Simulation summary

Q: What does HSE06+D3(BJ) give for C10H6B2F4N4 (C2/m, #12) (at p = 4 GPa)?
A: The calculated direct band gap is 4.909 eV.